Calculations on monoclinic MnCuZnP2 (Pm, monoclinic) with r²SCAN+rVV10 yield an average volume per atom of 13.8 A^3/atom.